First-principles data

- orthorhombic WCaSr<sub>2</sub>N<sub>4</sub> (Pmn2<sub>1</sub>), Sr<sub>Ca</sub><sup>0</sup>, 32-atom cell: r²SCAN+rVV10 theoretical widest band gap in the vicinity of the Fermi level 2.423 eV, theoretical ε(lowest unoccupied) − ε(highest occupied) 2.423 eV
- MgTa4Rh5 (P4/mmm), neutral Rh-on-Mg antisite, 40-atom cell, from the pure elements: r2SCAN meta-GGA formation energy E<sub>f</sub> 1.59 eV
- Rb5AgAs2 (R-3m), (11-20) surface, 8.9 Å film: HSE06 hybrid DFT IP 2.63 eV
- trigonal Pt<sub>2</sub>Si (diplatinum silicide) (P31m): DFT-LDA electronic density of states near the Fermi level (within about 0.4 eV) 0.219 states/eV per atom
- tetragonal Al<sub>3</sub>La<sub>12</sub>Mg (P4/mmm), V<sub>Al</sub><sup>0</sup> (site 1 of 2), 32-atom cell: r2SCAN meta-GGA average outward displacement of the defect's nearest neighbors 0.041 Å, maximum change in position of a host atom 0.082 Å
- tetragonal Cu<sub>5</sub>AuPt<sub>2</sub> (I4/mmm), V<sub>Pt</sub><sup>0</sup>, 32-atom cell: TM electronic density of states near the Fermi level (within about 0.4 eV) 0.401 states/eV per atom
- Zr5Zn2Sn (Fmmm): DFT (PBEsol) a-axis length 10.14 Å, b 10.14 Å, c-axis length 12.58 Å
- tetragonal Ti<sub>2</sub>ZrHfN<sub>4</sub> (P4/mmm), V<sub>Hf</sub><sup>0</sup>, 32-atom cell, from the pure elements: r2SCAN meta-GGA formation energy E<sub>f</sub> 3.14 eV
- V4SnC2Se (P-6m2), B substituting for C, 1 in 8: DFT (PBEsol) ΔE<sub>sub</sub> 0.29 eV
- trigonal FeZr<sub>3</sub>Hf<sub>3</sub>Se<sub>2</sub> (P31m): AM05 electronic density of states near the Fermi level (within about 0.4 eV) 0.726 states/eV per atom
- tetragonal NiTiBaAs<sub>2</sub>(100) (I-4m2), 8.0 Å film: r2SCAN meta-GGA maximum local spin moment 0.737 μ_B
- trigonal VHf<sub>2</sub>N<sub>3</sub> (P-3m1): SevenNet-l3i5 (machine-learned potential) G<sub>Hill</sub> 80.87 GPa, VRH Young's modulus 217.3 GPa, elastic stiffness constant C<sub>11</sub> 346.3 GPa, elastic stiffness constant C<sub>12</sub> 189.9 GPa, elastic stiffness constant C<sub>13</sub> 176.2 GPa, elastic stiffness constant C<sub>33</sub> 307.2 GPa
- monoclinic ZnAuPd<sub>3</sub>(001) (C2/c), 9.0 Å film: BLYP (remark: doubtful: it includes the strain energy of another functional's geometry) surface energy per unit area 0.73 J/m^2
- cubic BAs (F-43m), Bi substituting for As, 1 in 27: DFT-LDA (remark: doubtful: it includes the strain energy of another functional's geometry) ΔE<sub>sub</sub> 2.44 eV
- orthorhombic VTi<sub>7</sub>Si<sub>8</sub> (Pmmm), Hf<sub>Ti</sub> (site 5 of 5), 7.14% Hf: HISS+SOC electronic density of states near the Fermi level (within about 0.4 eV) 0.391 states/eV per atom
- hexagonal Co<sub>4</sub>Fe (P-6m2), Ni<sub>Fe</sub>, 16.7% Ni: r2SCAN meta-GGA electronic density of states near the Fermi level (within about 0.4 eV) 0.848 states/eV per atom, spin polarisation near the Fermi level -69.49 %, net spin magnetization integrated over the cell 54.74 μ_B, maximum local spin moment 2.754 μ_B